First-principles data

r2SCAN meta-GGA gives Lu3PdNi2 in P4/mmm (on the lattice of Sc3PdNi2) a DOS within ~0.2 eV of EF of 0.493 states/eV per atom.
TASK gives Pd2Pt2Ba2P3 in I-4m2 (on the lattice of Ca2Pt2Pd2P3) a DOS within ~0.2 eV of EF of 0.404 states/eV per atom.
vdW-DF-cx gives CaLa2TiP4 in P2/m a DOS within ~0.2 eV of EF of 0.222 states/eV per atom.
HSE06 hybrid DFT gives SnPt6Ta in P4/mmm a DOS within ~0.2 eV of EF of 0.366 states/eV per atom.